Simulation summary

Q: What does r²SCAN give for P-4m2 Si3Ge with 6.25% of the Ge atoms replaced by P (7.5×10²⁰ cm⁻³) (atomically ordered alloy, neutral dopants on a regular lattice, r2SCAN cell of the dopant-free crystal, SOC off) (remark: not checked against measurements)?
A: The Fermi level above the conduction band edge (undoped host with as many electrons in rigid bands) is 0.403 eV and the density of states at the Fermi level (undoped host with as many electrons in rigid bands) is 4.2e+21 per eV per cm³.

Q: What does TASK on r²SCAN geometries give for F-43m SiGe with [Bi_Ge] = 1.5×10²¹ cm⁻³ (6.25% of Ge sites) (atomically ordered alloy, neutral dopants on a regular lattice, r2SCAN cell of the dopant-free crystal, SOC off) (remark: not checked against measurements)?
A: The Fermi level above the conduction band edge (undoped host with as many electrons in rigid bands) is 0.369 eV and the density of states at the Fermi level (undoped host with as many electrons in rigid bands) is 6.4e+21 per eV per cm³.

Task: estimate the r²SCAN result for tellurium-doped silicon (Fd-3m) with a substitutional dopant concentration of 9.2×10²⁰ cm⁻³ (1.85 at.%) (neutral dopants arranged periodically, fixed undoped r2SCAN cell, without spin-orbit interaction) (remark: not checked against measurements).
Answer: Fermi level above the conduction band edge 0.353 eV

Task: estimate the TASK on r²SCAN geometries result for 4H-SiC (P63mc) with As on 2.08% of the C sites (1.0×10²¹ cm⁻³) (periodic array of neutral dopants, site beside 4 Si (hexagonal), at the undoped r2SCAN lattice, site symmetry 3m, no spin-orbit coupling) (remark: not checked against measurements; another form is close in energy, and other methods may prefer it).
Answer: Fermi level above the conduction band edge (undoped host with as many electrons in rigid bands) 0.380 eV and density of states at the Fermi level (undoped host with as many electrons in rigid bands) 6.1e+21 per eV per cm³